r²SCAN gives a Ga atom (neighbours O at 1.81, 1.86 and 1.87 Å; nearest metal Ga at 3.12 Å; 1.83 Å from the defect) with the most spin in its sphere at an O vacancy (charge +1; the missing O was bonded to 2 In and 1 Ga; nearest metals Ga at 1.8 Å, In at 2.2 Å, In at 2.6 Å, In at 3.2 Å and In at 3.4 Å) in amorphous In-Ga oxide (In:Ga = 2:1) (remark: not checked against measurements; a learned potential made the glass; it may ionize in a larger cell; this method's Ga and In couplings were 30 to 70% too small in two measured radicals; the isotropic part lacks core polarization; this form is never the stable one in HSE06) an A$_{iso}$(⁶⁹Ga) of 1338 MHz, a smallest-magnitude principal component of the ⁶⁹Ga HFC tensor of 1280 MHz, an intermediate-magnitude ⁶⁹Ga A-tensor principal component of 1284 MHz and a ⁶⁹Ga hyperfine tensor eigenvalue of greatest magnitude of 1449 MHz. LDA predicts that Be,O-codoped wurtzite AlN with 8.33% of the cation sites occupied by Be and 8.33% of the anion sites by O (fully relaxed, single Al$_{44}$Be$_{4}$N$_{44}$O$_{4}$ SQS) (remark: the same calculation in r2SCAN+rVV10 missed its lab check) has an ε$_{∞}$ perpendicular to c of 4.34 and a high-frequency dielectric constant parallel to the c axis of 4.54. rev-vdW-DF2 predicts that RhH on the (111) surface of rhodium has a net charge of the adsorbed species by Bader analysis of -0.03 e, a work function shift on adsorption at 1 adsorbate per 1.01 nm² of -0.39 eV and a highest adsorbate normal-mode frequency (harmonic approximation) of 1434 cm⁻¹. GGA-PBEsol predicts that tetragonal Hf$_{0.5}$Zr$_{0.5}$O$_{2}$:Ce (P42/nmc, Ce at 12.5% of cations) (Hf$_{14}$Zr$_{14}$Ce$_{4}$O$_{64}$ SQS supercell, one configuration, matched to the polar phase's (111) plane at +2% biaxial strain, own lowest-energy orientation) (remark: not checked against measurements; the tetragonal cell is distorted, and is tetragonal only on average) has an average high-frequency dielectric constant ε$_{∞}$ of 5.67. transition-state theory with Eckart tunneling on ωB97M-V//ωB97X-D3(BJ) gives the gas-phase reaction CH3C(O)OH + SiCl(OSiH3)3 → HCl + Si(OSiH3)3(OC(O)(CH3)) (second reactant: a molecular model of a chloride; surface modeled: silica) (remark: not checked against measurements) a log10 of the ratio of reaction rate to collision rate at 100 °C in the high-pressure limit of -17.0, a log10 of the ratio of reaction rate to collision rate at 200 °C in the high-pressure limit of -14.9, a log10 of the ratio of reaction rate to collision rate at 300 °C in the high-pressure limit of -13.6 and a log10 of the ratio of reaction rate to collision rate at 400 °C in the high-pressure limit of -12.6. r²SCAN on r²SCAN+rVV10 geometries predicts that an N atom (bonded to 3 C; one of 2 alike) of intact adsorbed 1,3-dimethylimidazol-2-ylidene on amorphous SiO$_{2}$ surface with Si-CH$_{3}$ species at an areal density of 4.1 nm⁻² (surface coverage 0.69 nm⁻²) (remark: one small patch, and a learned potential made the glass) has a ground-state QTAIM charge of N of -1.32 e, a Bader charge of N with the core hole (hole charge included) of -1.21 e and a Bader electrons gained by the adsorbate upon core-hole creation (overestimates the charge transfer) of 0.16. r²SCAN+rVV10 predicts that a surface Ru atom (bonded to 9 Ru, and to O of the adsorbate; level with the adsorbate-free surface's top heavy atom; one of 3 alike) beside intact adsorbed O2 on bare (0001)-oriented ruthenium surface (surface coverage 0.99 nm⁻²) (remark: at best metastable, as a reacted form is lower) has a smallest bonded Ru–Ru distance of 2.59 Å, a length of the longest ruthenium–ruthenium bond of 2.76 Å and a length of the Ru-O bond to the adsorbed species of 2.09 Å. rev-vdW-DF2//r²SCAN+rVV10 gives TiCl$_{4}$/InAs(110), clean surface (molecular adsorption, coverage 0.64 nm⁻²) (remark: the same calculation in r2SCAN+rVV10 missed its lab check) an adsorption energy E$_{ads}$ (negative = exothermic) of -0.78 eV. r²SCAN+rVV10 gives an m-ZrO$_{2}$ ($\bar{1}$01) slab in vacuum (P21/c, 8 cation layers) (HCl adsorbed on both faces, 1 per 35 Å² on each) (remark: not checked against measurements; sensitive to the arrangement of H) an absolute vacuum-level difference between the two surfaces of 0.00 eV and a shift in bulk-based ionization potential from the bare-slab value (averaged over both surfaces) of 1.48 eV. r²SCAN predicts that monoclinic P21/c Hf$_{0.5}$Zr$_{0.5}$O$_{2}$ co-doped with Ga (6.25%) and Ta (6.25%) on the cation sublattice (fully relaxed, single Hf$_{14}$Zr$_{14}$Ga$_{2}$Ta$_{2}$O$_{64}$ SQS) has an ε$_{r}$^S (static, mean) of 19.5, a smallest principal component of the clamped static dielectric tensor of 16.2, a middle principal static relative permittivity at fixed strain of 20.4 and a largest principal static relative permittivity ε^S of 22.0. LDA on r²SCAN+rVV10 geometries gives a wurtzite-phase Al$_{0.67}$Sc$_{0.33}$N(0001) layer between two aluminum (111) contacts held at the same potential (8 cation planes thick, ordered alloy with zigzag chains of the rarer cation, fcc Al strained to fit the film, abrupt single-domain model, with 1/3 F added for each outermost cation at its top interface, at the bottom electrode) (remark: the same calculation in r2SCAN+rVV10 missed its lab check; an electrode reconstructed; includes any change in the interface's bonding) a Δφ$_{Bn}$ on switching P from pointing toward the electrode to pointing away from it of -0.17 eV. GGA-PBEsol predicts that wz-Al$_{0.75}$Sc$_{0.25}$N with a cation-site Lu concentration of 4.17% (fully relaxed, single Al$_{34}$Sc$_{12}$Lu$_{2}$N$_{48}$ SQS) (remark: the same calculation in r2SCAN+rVV10 missed its lab check) has an electromechanical coupling factor kt² of 18.6 %.